Calculated properties

crystal  space group  case  functional  remark  energy of formation [eV]
calcium iridium germanide CaIr₂Ge₂  I4/mmm, tetragonal  neutral Arᵢ, pure-element reservoirs, 25-atom supercell  mBEEF  doubtful: it includes the strain energy of another functional's geometry  7.5
intermetallic Sc₂Co₃Al  R3̄m, rhombohedral  neutral Co_Al, pure-element reservoirs, 24-atom supercell  HSE06  doubtful: it includes the strain energy of another functional's geometry  -5.9
intermetallic CsRbHgSn  Amm2, orthorhombic  neutral Cs_Rb, pure-element reservoirs, 32-atom supercell  LDA  doubtful: it includes the strain energy of another functional's geometry  -0.2
ordered Sn₀.₄Si₀.₁Ge₀.₅  Cm, monoclinic  neutral Si_Sn (site 2 of 4), pure-element reservoirs, 30-atom supercell  optB88-vdW  -  0.2
gallium aluminum arsenide Ga₂Al₅As₇  Cm, monoclinic  neutral Asᵢ, pure-element reservoirs, 42-atom supercell  r2SCAN+D3(BJ)  doubtful: it includes the strain energy of another functional's geometry  3.5
intermetallic Au₂Cu₄Sn₅Bi  P3m1, trigonal  neutral V_Au (site 1 of 2), pure-element reservoirs, 36-atom supercell  r2SCAN+SOC  doubtful: it includes the strain energy of another functional's geometry  1.1
Ta3W2N5  Amm2  neutral N vacancy (site 1 of 5), 50-atom cell, from the pure elements  HSE06  doubtful: it includes the strain energy of another functional's geometry  1.9
intermetallic Mg₂NiIn₈  P4/mmm, tetragonal  neutral Cᵢ, pure-element reservoirs, 33-atom supercell  r2SCAN+rVV10  doubtful: it includes the strain energy of another functional's geometry  2.5
VMo2TaS8  P-6m2  neutral Ta-on-Mo antisite, 36-atom cell, from the pure elements  rVV10  -  -0.5
α-uranic oxide  P3̄m1, trigonal  neutral V_U, 36-atom simulation cell, O-rich chemical potentials  HSE06  doubtful: it includes the strain energy of another functional's geometry  8.5
Mg2ZrTiN4  P2/m  neutral N vacancy (next to 3 Mg, 1 Ti and 2 Zr), 48-atom cell, from the pure elements  HSE06  doubtful: it includes the strain energy of another functional's geometry  3.3
AmOCl (americium(III) oxychloride)  P4/nmm, tetragonal  neutral Cuᵢ, pure-element reservoirs, 24-atom supercell  PBEsol  doubtful  1.8